DFT results

a-InGaZnO₄ (cooling rate 3 K/ps), Zn atom (bonded to 4 O and 1 H; to 4 O without the defect; 2.00 Å from the defect) at an O vacancy holding one H (charge +1; as H on metal; the missing O was bonded to 1 Ga and 2 Zn; nearest metals Ga at 1.5 Å, Zn at 2.0 Å, Zn at 2.6 Å, Ga at 2.9 Å and Ga at 2.9 Å)
functional: r2SCAN meta-GGA
remark: such values missed their lab check; a learned potential made the glass; includes a lasting rearrangement of the glass
⁶⁷Zn quadrupolar coupling constant C_Q: -17.0 MHz
asymmetry ηQ of the quadrupole coupling tensor: 0.79